DFT results

With r²SCAN, we obtain for recoil-free γ-ray resonance absorption by gold-197 in Zn4AuAgLa2 (space group Amm2) a quadrupole splitting (QS) at the Au site of 2.70 mm/s, a principal EFG component Vzz at the Au site of 24.8 ×10²¹ V/m² and an EFG asymmetry parameter η at the Au site of 0.41.
With r2SCAN+rVV10 shifted to the HSE06 gap, we obtain for C24H14 (space group P21/c) a refractive index n (λ = 589 nm) of 1.55.
Calculations on recoil-free γ-ray resonance absorption by iridium-193 in AlCrIr2 (space group P4/mmm) with r²SCAN yield a quadrupole splitting (QS) at the Ir site of 2.79 mm/s, a principal EFG component Vzz at the Ir site of 18.1 ×10²¹ V/m² and an EFG asymmetry parameter η at the Ir site of 0.00.
With r²SCAN, we obtain for AgCa2Ba (space group P4/mmm) a ħω_p of 2.79 eV, a Fermi-surface rms average of vF of 4.97 ×10⁵ m/s, a ρ0λ product of 37.7 ×10⁻¹⁶ Ω m², a minimum plasma frequency of 0.81 eV, a highest plasma frequency ωp in any direction of 3.37 eV and a resistivity–mean free path product along the best axis of 26.8 ×10⁻¹⁶ Ω m².